amorphous In-Zn oxide (In:Zn = 5:1), O atom (bonded to 1 In and 3 Zn; 3.07 Å from the defect) at an O vacancy (charge +2; the missing O was bonded to 1 In and 2 Zn; nearest metals Zn at 2.0 Å, Zn at 2.1 Å, In at 2.3 Å, Zn at 3.2 Å and In at 3.6 Å)
functional: DFT-r2SCAN
remark: such values missed their lab check; a learned potential made the glass
C_Q (e²qQ/h) of ¹⁷O: -3.26 MHz
EFG asymmetry parameter η: 0.29

HfO2/SiO2 on Si(001), added Sb atom (bonded to 1 O at 2.01 Å and 2 Si at 2.54 to 2.56 Å; 0.3 Å into the Si from the Si/SiO2 interface at the channel's upper face) at a Si dangling bond (backed by two Si and one O) with Sb in place of the Si (charge 0; 0.3 Å into the Si from the Si/SiO2 interface at the channel's upper face) in a stack
functional: r2SCAN ΔSCF on HSE06 geometries
remark: atoms' shifts narrowly missed their lab check; one small model of the interface
difference of the Sb 3d binding energy from that of gaseous SbH3 (the solid's counted from the valence band maximum of Si, and the gas's from the vacuum level): -7.17 eV

regular Si–Si bond with an extra O near the interface of SiO2 on Si0.25Ge0.75(001) at its own relaxed lattice constant, at a depth of 0.7 Å in the Si0.25Ge0.75 from interface 2
functional: TASK
remark: one site in one model; shallow levels aren't counted
lowest-energy charge state over the entire Si0.25Ge0.75 bandgap: 0.00 e

bare monoclinic ZrO2(-111), Ga atom (bonded to 3 C, and to O of the surface) of intact adsorbed GaMe3, coverage 0.75 per nm²
functional: r2SCAN ΔSCF on r2SCAN+rVV10 geometries
remark: its lab check passed, but had no case like this; its calibration, in a metal, may not carry over
E_B(Ga 2p3/2) (adsorbate-free surface E_vac = 0, calibrated to one experimental line): 1121.54 eV

a-InGaZnO (In:Ga:Zn = 1:4:1), O atom (bonded to 1 In and 3 Ga at 1.93 to 2.19 Å), quenched, defect-free, sample ID 5
functional: HSE06 on r2SCAN geometries
remark: such values missed their lab check; a learned potential made the glass
C_Q (e²qQ/h) of ¹⁷O: 1.67 MHz

ordered Hf0.5Zr0.5O2 (Pc, #7), substitutional germanium impurity at the hafnium site (GeHf), total magnetization (μB): 1 for q = -1, 0 for q = -2
functional: DD-r2SCAN
remark: one charge is never the lowest (negative U); the host also self-traps holes; such values missed their lab check
0 K emission peak width (FWHM) for capture of a VBM hole by the -2 charge state: 0.59 eV

Si(100)-(2×1):H,OH with one of each on every dimer and all OH along the same edge of the row, Si atom (in a molecule with no bond to the surface; bonded to O and 3 C) of intact adsorbed SiMe3(OMe), adsorbate coverage of 0.85 per nm²
functional: r2SCAN ΔSCF on r2SCAN+rVV10 geometries
remark: not checked against measurements; the surface is metastable, as it has a lower form
core-level Si 2p3/2 binding-energy shift (relative to Si bonded to O and 3 C in gaseous SiMe3(OMe)): -0.10 eV
initial-state part of the Si 2p3/2 shift (relative to Si bonded to O and 3 C in gaseous SiMe3(OMe)): 0.96 eV
final-state (screening) part of the Si 2p3/2 shift (relative to Si bonded to O and 3 C in gaseous SiMe3(OMe)): -1.06 eV

trimolybdenum silicide (Pm-3n, #223), gold diffusion by exchange with a vacancy, occupying the Mo lattice site, associated with a missing Mo atom
functional: optB86b-vdW on r2SCAN geometries
remark: not checked against measurements; an upper bound; activation energies built on it missed their lab check
migration barrier E_m (∥ [010]): 3.18 eV
upper-bound activation energy for migration in three dimensions: 3.49 eV
E_saddle,max (solute hops) − E_min (solute–vacancy pair): 1.71 eV

layered hexagonal GaN co-doped with 16.7 cat% Mg and 16.7 cat% Si, held flat, ε_xx = ε_yy = +2% referred to the wurtzite phase's (0001) plane, one SQS realization, Ga32Mg8Si8N48
functional: r2SCAN+rVV10
N effective coordination number: 3.3
mean bond distance of N to its bonded neighbours: 1.870 Å

dissociation of adsorbed CCHCHCHCHC into adsorbed CCHCHCHCC and H on N-precovered Ir(111) (3.9 N atoms per nm²), A = 1.03 nm²
functional: optB88-vdW//rev-vdW-DF2
remark: the same calculation in rev-vdW-DF2 missed its lab check on clean surfaces' barriers; the layer rearranges into a higher form than its reference, and a lower one may exist
forward barrier E_a,fwd, referenced to the adsorbed reactant: 1.52 eV

amorphous In-Zn oxide (In:Zn = 1:1), O atom (neighbours Zn at 1.90 Å (which has 4 O), Zn at 1.92 Å (3 O), In at 2.22 Å (5 O), Zn at 2.27 Å (5 O); 3.02 Å from the defect) at interstitial H (charge -1; as H on metal; nearest metals Zn at 1.6 Å, Zn at 1.6 Å, In at 2.9 Å, In at 2.9 Å and In at 3.2 Å)
functional: HSE06 ΔSCF on r2SCAN geometries
remark: not checked against measurements; a learned potential made the glass; usually not the lowest form at this charge; includes a lasting rearrangement of the glass; without the cell's charged background, about 0.2 eV higher per unit of positive charge
O 1s core-level binding energy shift relative to the O average in the defect-free film: -0.16 eV

anatase TiO2 supercell of 16 formula units with 1 Gd substituting for Ti and 1 F for O, lowest-energy configuration found, zero stress, space group Pm, axes of the ideal anatase cell with a ≤ b
functional: DFT-PBEsol
remark: not checked against measurements; functionals give different space groups
unit cell parameter a: 3.774 Å
cell parameter along the b axis: 3.800 Å
c lattice parameter: 9.813 Å
volume per formula unit: 35.18 Å³
maximum absolute deviation of the lattice angles α, β, γ from 90°: 0.1 deg

a-InGaZnO (In:Ga:Zn = 2:1:3), Zn atom (bonded to 4 O; 2.81 Å from the defect) at interstitial H (charge +1; as a hydroxyl; nearest metals In at 2.4 Å, Zn at 2.4 Å, Zn at 2.5 Å, Zn at 2.6 Å and Zn at 2.7 Å)
functional: HSE06 on r2SCAN geometries
remark: such values missed their lab check; a learned potential made the glass
⁶⁷Zn C_Q: 23.4 MHz

O_i in a-In-Zn-O (In:Zn = 1:2), at a site where it rests at charge 0 as a peroxide ion, with O bonded to Zn at 1.97 Å, Zn at 2.08 Å, and O bonded to In at 2.13 Å, In at 2.23 Å, Zn at 2.42 Å
functional: DFT-HSE06
remark: a learned potential made the glass; not checked against measurements, and a related check on crystals missed; one site in one model; includes a lasting rearrangement of the glass
transition level (−2/0) above E_v: 1.49 eV

gaseous Co(OMe)2, name: dimethoxocobalt
functional: binary-encounter-Bethe (BEB) theory on G0W0 levels//ωB97X-D3(BJ)
remark: not checked against measurements
total electron ionization cross section at 10 eV: 0.0396 Å²
total electron ionization cross section at 12 eV: 0.626 Å²
total electron ionization cross section at 15 eV: 1.77 Å²
total electron ionization cross section at 20 eV: 4.43 Å²
total electron ionization cross section at 30 eV: 8.39 Å²
total electron ionization cross section at 50 eV: 12.1 Å²

In0.25Ga0.75N (0001) face covered with adsorbed hydrogen, reaction H* + H* → H2(g) (recombinative desorption) at two neighbouring top atoms (Ga-H and Ga-H), three out of four top-layer atoms carry H, 1.11 nm² simulation cell
functional: HSE06-D3(BJ)//r2SCAN+rVV10
remark: not checked against measurements; one random arrangement of the alloy
E_rxn to fully separated products: 2.45 eV
energy of reaction to the adsorbed products (desorption not included): 2.22 eV
desorption energy of the gaseous product: 0.22 eV